GeSi9C2 in Pmm2, neutral Si vacancy (site 6 of 9), 48-atom cell, from the pure elements | OFR2 (remark: doubtful: it includes the strain energy of another functional's geometry) | formation energy E_f: 2.07 eV
NbSi8Ti6Zr in #10, neutral V_Ti defect (site 4 of 4), 32-atom cell, μ_i = μ_i(pure element) | DFT (LDA) (remark: doubtful: it includes the strain energy of another functional's geometry) | formation energy E_f: 2.24 eV
Hf3TiSSe7 in P3m1, neutral Se vacancy (site 2 of 7), 36-atom cell, from the pure elements | PET-OMAD-S+D3(BJ) (machine-learned potential) | formation energy E_f: 3.44 eV
Ti5In3 in Cmmm, neutral In vacancy (next to 4 In and 8 Ti), 32-atom cell, In-rich | DFT-PBEsol | formation energy E_f: 2.03 eV
HfSi6TaZr in #3, neutral Hf_Ta defect, 36-atom cell, μ_i = μ_i(pure element) | SevenNet-0 (machine-learned potential) | formation energy E_f: -0.22 eV
HgBr2 in P-3m1, neutral Br vacancy, 27-atom cell, Br-rich | r2SCAN+D3(BJ) | formation energy E_f: 2.67 eV
BrCl2HRb4 in #10, neutral V_Rb defect (next to 2 Br, 3 Cl and 1 H), 32-atom cell, μ_i = μ_i(pure element) | PET-OMat-S (machine-learned potential) | formation energy E_f: 2.24 eV
Sc6SiZn5 in #65, neutral V_Sc defect (8-fold site), 36-atom cell, μ_i = μ_i(pure element) | BEEF-vdW (remark: doubtful: it includes the strain energy of another functional's geometry) | formation energy E_f: 1.87 eV
Hg3S7SeZn5 in #156, neutral V_Hg defect (site 3 of 3), 48-atom cell, μ_i = μ_i(pure element) | r2SCAN+D3(BJ)-ATM (remark: doubtful: it includes the strain energy of another functional's geometry) | formation energy E_f: 2.38 eV
V3Pd4 in P6/mmm, neutral O interstitial, 28-atom cell, Pd-rich | DFT-HSE06 (remark: doubtful: it includes the strain energy of another functional's geometry) | formation energy E_f: -2.38 eV
Al3As3In2Sb2 in #44, neutral Sb_Al defect (site 3 of 3), 50-atom cell, μ_i = μ_i(pure element) | DFT-r2SCAN | formation energy E_f: 2.31 eV
tantalum pentoxide (Ta2O5) in #65, neutral V_O defect (site 2 of 3), Ta-rich environment, 28 atoms per supercell | PET-OMAD-S (machine-learned potential) | formation energy E_f: 2.11 eV
AuSnSb in P3m1, neutral Sn-on-Au antisite, 27-atom cell, from the pure elements | DFT-HSE06 (remark: doubtful: it includes the strain energy of another functional's geometry) | formation energy E_f: 0.47 eV
MoSTe in #156, neutral Mo_Te defect (site 1 of 3), 36-atom cell, μ_i = μ_i(pure element) | rVV10 (remark: doubtful) | formation energy E_f: 3.51 eV
W3MoSSe7 in Pm, neutral Se vacancy (site 6 of 7), 24-atom cell, from the pure elements | r2SCAN+rVV10 | formation energy E_f: 3.16 eV
I4KRb2Tl in #10, neutral V_I defect (next to 1 K, 3 Rb and 2 Tl), 32-atom cell, μ_i = μ_i(pure element) | DFT-PBEsol | formation energy E_f: 3.32 eV
CHf5N4 in #139, neutral V_N defect (site 1 of 2), 50-atom cell, μ_i = μ_i(pure element) | BEEF-vdW (remark: doubtful: it includes the strain energy of another functional's geometry) | formation energy E_f: 3.33 eV
Ni9SbSi2 in #123, neutral V_Sb defect, 48-atom cell, μ_i = μ_i(pure element) | DFT-HSE06 (remark: doubtful: it includes the strain energy of another functional's geometry) | formation energy E_f: 2.91 eV
Li2CaZrAs4 in P4mm, neutral Zr vacancy, 32-atom cell, from the pure elements | DFT-r2SCAN | formation energy E_f: 5.29 eV
Fe6Ga6Hf in #71, neutral Hf_Ga defect (site 1 of 3), 26-atom cell, μ_i = μ_i(pure element) | DFT-PBEsol | formation energy E_f: -0.28 eV
Cu3Ge4La2Pd in #115, neutral Pd_Cu defect (5-fold site), 30-atom cell, μ_i = μ_i(pure element) | DFT-HSE06 (remark: doubtful: it includes the strain energy of another functional's geometry) | formation energy E_f: -1.04 eV
La3Au2Ag3 in P-62m, neutral H interstitial, 24-atom cell, from the pure elements | DFT-r2SCAN | formation energy E_f: -0.46 eV
Ag3Al4MgSr2 in #115, neutral V_Al defect (site 3 of 3), 30-atom cell, μ_i = μ_i(pure element) | DFT-HSE06 (remark: doubtful: it includes the strain energy of another functional's geometry) | formation energy E_f: 0.11 eV
LaMn2BSi2 in P4/mmm, neutral Si-on-B antisite, 24-atom cell, from the pure elements | DFT-HSE06 (remark: doubtful: it includes the strain energy of another functional's geometry) | formation energy E_f: 5.63 eV